In4Bi3Sb (P-43m) was studied in PBEsol+D3(BJ) (remark: doubtful: it includes the strain energy of another functional's geometry), where its E_mix (ref. InSb and InBi, both F-43m) equals 3.273 meV per atom.